Simulation summary

Task: estimate the DFT-r2SCAN result for Zr6CuBi2 [P-62m].
Answer: calculated density 8.45 g/cm3, decomposition energy ΔEd (compound minus competing phases) -35 meV atom⁻¹, cohesive energy (E_coh) 5.09 eV atom⁻¹ and N(EF) 0.76 per eV per atom